Formula & Symmetry & System & Theory & Ionization energy [eV] \\
\hline
As2In3N(100) surface & Imm2 & d_slab = 6.0 Å & DFT (PBEsol) & 5.02 \\
wolframite-type O4WZn(010) surface & - & d_slab = 11.4 Å & DFT (PBEsol) & 7.16 \\